Computed values

* cadmium telluride CdTe, Pb at the Cd position, charge 0, atom: Te with 3 Cd at 2.83 Å and 1 Pb at 3.10 Å, 3.1 Å from the defect: r2SCAN ΔSCF (remark: such values missed their lab check, which had only other elements) change in tellurium 3d binding energy from its perfect-crystal value -0.24 eV, initial-state term of ΔEB(Te 3d) (defective minus perfect crystal) -0.15 eV, core-hole screening component of the tellurium 3d XPS chemical shift vs. the defect-free crystal -0.09 eV